Computed values

At the HSE06 level, a vacant silicon site in 3C-SiC (in its lowest form at each charge) (remark: the spin is unsure; not checked against measurements) shows a change in defect formation energy at -1.5% volumetric strain under hydrostatic deformation, charge state 0 of 73 meV, a change in defect formation energy at +1.5% volumetric strain under hydrostatic deformation, charge state 0 of -86 meV, a ΔEf at -2% biaxial strain in the (001) plane, lowest-energy defect orientation, q = 0 of 33 meV, a ΔEf at +2% biaxial strain in the (001) plane, lowest-energy defect orientation, q = 0 of -239 meV, a strain-induced shift in formation energy for the lowest-energy defect orientation, uniaxial stress along [110], -1% strain, q = 0 of 20 meV and a strain-induced shift in formation energy for the lowest-energy defect orientation, uniaxial stress along [110], +1% strain, q = 0 of -58 meV.
At the HSE06 level, a native nitrogen interstitial in wurtzite GaN (P63mc) (in its lowest form at each charge) (remark: not checked against measurements) shows a shift of the defect formation energy on -1.5% hydrostatic volume change, q = +1, Fermi level pinned at the valence band maximum of 244 meV, a shift of the defect formation energy on +1.5% hydrostatic volume change, q = +1, Fermi level pinned at the valence band maximum of -236 meV, a strain-induced shift in formation energy under -2% in-plane biaxial strain on (001), q = +1, EF = E_VBM of 576 meV, a strain-induced shift in formation energy under +2% in-plane biaxial strain on (001), q = +1, EF = E_VBM of -421 meV, a strain-induced shift in formation energy for the lowest-energy defect orientation, uniaxial stress along [100], -1% strain, q = +1, EF = E_VBM of 87 meV and a strain-induced shift in formation energy for the lowest-energy defect orientation, uniaxial stress along [100], +1% strain, q = +1, EF = E_VBM of -84 meV.
According to HSE06, tin on the hafnium site in m-HfO2 (in its lowest form at each charge) (remark: not checked against measurements) has a shift of the defect formation energy on -1.5% hydrostatic volume change, q = -2, Fermi level pinned at the valence band maximum of 306 meV, a shift of the defect formation energy on +1.5% hydrostatic volume change, q = -2, Fermi level pinned at the valence band maximum of -286 meV, a strain-induced shift in formation energy under +2% in-plane biaxial strain on (001), q = -2, EF = E_VBM of -574 meV, a change in defect formation energy at -1% strain under uniaxial stress along [100], charge state -2, Fermi level at the VBM of 163 meV and a change in defect formation energy at +1% strain under uniaxial stress along [100], charge state -2, Fermi level at the VBM of -168 meV.
At the HSE06 level, Au on In's site in bixbyite In2O3 (Ia-3) (in its lowest form at each charge) (remark: not checked against measurements) shows a shift of the defect formation energy on -1.5% hydrostatic volume change, q = +2, Fermi level pinned at the valence band maximum of -36 meV, a shift of the defect formation energy on +1.5% hydrostatic volume change, q = +2, Fermi level pinned at the valence band maximum of 32 meV, an E_f(ε) − E_f(0) for charge state q = +2 with EF at the VBM, biaxial strain ε = -2% in the (001) plane, most favorable orientation of 20 meV, an E_f(ε) − E_f(0) for charge state q = +2 with EF at the VBM, biaxial strain ε = +2% in the (001) plane, most favorable orientation of 102 meV, a strain-induced shift in formation energy for the lowest-energy defect orientation, uniaxial stress along [110], -1% strain, q = +2, EF = E_VBM of -13 meV and a strain-induced shift in formation energy for the lowest-energy defect orientation, uniaxial stress along [110], +1% strain, q = +2, EF = E_VBM of -4 meV.
According to HSE06, Mg on Al's site next to a vacancy of Al in wurtzite AlN (P63mc) (in its lowest form at each charge) (remark: the pair may not be bound; not checked against measurements) has a shift of the defect formation energy on -1.5% hydrostatic volume change, q = -2, Fermi level pinned at the valence band maximum of 184 meV, a shift of the defect formation energy on +1.5% hydrostatic volume change, q = -2, Fermi level pinned at the valence band maximum of -200 meV, a strain-induced shift in formation energy under -2% in-plane biaxial strain on (001), q = -2, EF = E_VBM of 806 meV, a strain-induced shift in formation energy under +2% in-plane biaxial strain on (001), q = -2, EF = E_VBM of -960 meV, a strain-induced shift in formation energy for the lowest-energy defect orientation, uniaxial stress along [100], -1% strain, q = -2, EF = E_VBM of 145 meV and a strain-induced shift in formation energy for the lowest-energy defect orientation, uniaxial stress along [100], +1% strain, q = -2, EF = E_VBM of -192 meV.
According to HSE06, a hydrogen interstitial next to an oxygen interstitial in beta-Si3N4 (P63/m) (in its lowest form at each charge) (remark: not checked against measurements) has a shift of the defect formation energy on -1.5% hydrostatic volume change, q = +1, Fermi level pinned at the valence band maximum of 81 meV, a shift of the defect formation energy on +1.5% hydrostatic volume change, q = +1, Fermi level pinned at the valence band maximum of -81 meV, a strain-induced shift in formation energy under -2% in-plane biaxial strain on (001), q = +1, EF = E_VBM of 227 meV, a strain-induced shift in formation energy under +2% in-plane biaxial strain on (001), q = +1, EF = E_VBM of -215 meV, a strain-induced shift in formation energy for the lowest-energy defect orientation, uniaxial stress along [100], -1% strain, q = +1, EF = E_VBM of 11 meV and a strain-induced shift in formation energy for the lowest-energy defect orientation, uniaxial stress along [100], +1% strain, q = +1, EF = E_VBM of -67 meV.
According to HSE06, a substitutional cadmium impurity in diamond cubic Si (Fd-3m) (in its lowest form at each charge) (remark: the spin is unsure) has a change in defect formation energy at -1.5% volumetric strain under hydrostatic deformation, charge state 0 of 98 meV, a change in defect formation energy at +1.5% volumetric strain under hydrostatic deformation, charge state 0 of -98 meV, a ΔEf at -2% biaxial strain in the (001) plane, lowest-energy defect orientation, q = 0 of 8 meV, a ΔEf at +2% biaxial strain in the (001) plane, lowest-energy defect orientation, q = 0 of -246 meV, a strain-induced shift in formation energy for the lowest-energy defect orientation, uniaxial stress along [110], -1% strain, q = 0 of 5 meV and a strain-induced shift in formation energy for the lowest-energy defect orientation, uniaxial stress along [110], +1% strain, q = 0 of -94 meV.
At the HSE06 level, Ge on Zr's site in monoclinic ZrO2 (P21/c) (in its lowest form at each charge) (remark: not checked against measurements) shows a shift of the defect formation energy on -1.5% hydrostatic volume change, q = -2, Fermi level pinned at the valence band maximum of 190 meV, a shift of the defect formation energy on +1.5% hydrostatic volume change, q = -2, Fermi level pinned at the valence band maximum of -157 meV, a strain-induced shift in formation energy under -2% in-plane biaxial strain on (001), q = -2, EF = E_VBM of 396 meV, a strain-induced shift in formation energy under +2% in-plane biaxial strain on (001), q = -2, EF = E_VBM of -373 meV, a change in defect formation energy at -1% strain under uniaxial stress along [100], charge state -2, Fermi level at the VBM of 131 meV and a change in defect formation energy at +1% strain under uniaxial stress along [100], charge state -2, Fermi level at the VBM of -132 meV.